First-principles data

| formula | case | method | remark | C_Q(²H) [MHz] | quadrupolar asymmetry parameter ηQ |
|---|---|---|---|---|---|
| amorphous InGaZnO4 | H atom (of a hydroxyl; nearest O at 0.975 and 2.26 Å; its O has Ga at 1.98 Å (which has 5 O), In at 2.21 Å (5 O), In at 2.54 Å (6 O)) at interstitial H (charge +1; as a hydroxyl; nearest metals Ga at 2.5 Å, In at 2.7 Å, In at 2.8 Å, Ga at 3.1 Å and In at 3.1 Å) | HSE06 on r²SCAN geometries | such values missed their lab check, which had only other elements; a learned potential made the glass | 0.271 | 0.03 |